tetragonal Ag1 Al1 Cd2 Te4 (I$\bar{4}$2m) by r²SCAN with spin-orbit coupling => E$_{g}$ (r2SCAN+SOC) 1.25 eV
hexagonal Ga1 Hf3 N2(10$\bar{1}$0) (P6$_{3}$/mmc) by r²SCAN => E$_{ads}$(O) from r2SCAN -2.42 eV